Calculated properties

DFT-r2SCAN gives the lanthanum–silicon anti-site defect pair in lanthanum monosilicate in C2/c, no. 15 (charge: 0) (remark: ends as another defect, in which an exchanged atom lies far from the site that it was given) a swap energy ΔE_swap for two nearby atoms of 4.39 eV.
r2SCAN+rVV10 gives the sulfur–silicon anti-site defect pair in silicon(IV) sulfide in P21/c, no. 14 (charge: 0) (remark: ends as another defect, in which an exchanged atom lies far from the site that it was given) a swap energy ΔE_swap for two nearby atoms of 4.78 eV.
DFT-r2SCAN predicts that Ga and S on each other's sites in Ga7S10 in R32 (charge: 0) (remark: ends as another defect, in which an exchanged atom lies far from the site that it was given) has a swap energy ΔE_swap for two nearby atoms of 3.16 eV.
r2SCAN+rVV10 gives the selenium–silicon anti-site defect pair in orthorhombic silicon(IV) selenide (charge: 0) (remark: ends as another defect, in which an exchanged atom lies far from the site that it was given) a swap energy ΔE_swap for two nearby atoms of 4.59 eV.
DFT-r2SCAN gives Al and Ca on each other's sites in Ca2Al2O5 in Ima2 (charge: 0) a swap energy ΔE_swap for two nearby atoms of 3.37 eV.